Q: What does r²SCAN+rVV10 give for Hf2MoTi2S5Se5 (Cm)?
A: The DOS within ~0.4 eV of E<sub>F</sub> is 0.230 states/eV per atom, the spin polarization near E<sub>F</sub> is 36.14 % and the maximum atom-resolved spin moment is 1.313 μ_B.

Task: estimate the r2SCAN result for monoclinic lanthanum platinum germanide LaPtGe<sub>2</sub> (P2<sub>1</sub>/m).
Answer: DOS within ~0.4 eV of E<sub>F</sub> 0.366 states/eV per atom